First-principles data

| crystal | system | functional | remark | defect-induced band-edge shift in cation plane 1 (referenced to EF) [eV] | defect-induced band-edge shift in cation plane 2 (referenced to EF) [eV] | defect-induced band-edge shift in cation plane 3 (referenced to EF) [eV] | defect-induced band-edge shift in cation plane 4 (referenced to EF) [eV] | defect-induced band-edge shift in cation plane 5 (referenced to EF) [eV] | defect-induced band-edge shift in cation plane 6 (referenced to EF) [eV] |
|---|---|---|---|---|---|---|---|---|---|
| orthorhombic (Pca2_1) Hf0.5Zr0.5O2(111) ferroelectric capacitor with Ru(0001) electrodes at zero bias | 6 cation planes thick, ordered alloy, hcp Ru strained to fit the film, abrupt single-domain model, polarization counted from cubic fluorite, polarized from bottom to top, with one O vacancy just above cation plane 1 from the bottom (by its place in the cubic fluorite), on a site that is threefold in the bulk, one per 45 Å², neutral cell, planes counted from the interface that the polarization points away from | r²SCAN+rVV10 | not checked against measurements | -0.22 | -0.12 | -0.11 | -0.07 | -0.04 | -0.01 |